First-principles data

With HSE06 hybrid DFT, we obtain for RbKLiAlF6 in Pnma, no. 62 a calculated direct gap Eg^dir of 9.98 eV and a calculated electronic band gap Eg with SOC included of 9.98 eV.